Computed values

CHGNet 0.3.0 (machine-learned potential) gives Lu2CrAlO6 in P4/mmm, no. 123 (remark: not the ground state) a C44 of 47.00 GPa, a VRH Poisson's ratio of 0.330, an isotropic aggregate V_P of 5.978 km/s, a S-wave velocity of the polycrystalline material of 3.013 km/s and an elastic Debye temperature θ_D of 458.5 K.

PET-MAD-S 1.6 (machine-learned potential) gives GaBSi4As2 in I-4, no. 82 a C44 of 73.38 GPa, a VRH Poisson's ratio of 0.229, a Vickers hardness (empirical model) of 8.831 GPa, an isotropic aggregate V_P of 6.619 km/s, a S-wave velocity of the polycrystalline material of 3.926 km/s and an elastic Debye temperature θ_D of 487.3 K.

SevenNet-0 (machine-learned potential) gives MnNi6Ga in P4/mmm a C44 of 71.99 GPa, a VRH Poisson's ratio of 0.349, an isotropic aggregate V_P of 4.955 km/s, a S-wave velocity of the polycrystalline material of 2.388 km/s and an elastic Debye temperature θ_D of 356.6 K.

rev-vdW-DF2 gives V2CrMn in Fm-3m, no. 225 a C44 of 69.39 GPa, a VRH Poisson's ratio of 0.323, an isotropic aggregate V_P of 7.155 km/s, a S-wave velocity of the polycrystalline material of 3.658 km/s and an elastic Debye temperature θ_D of 535.2 K.